Simulation summary

the (110) V$_3$P surface in No. 82 (13.1 Å thick film) was studied in HSE06, where its calculated band gap equals 0.00 eV.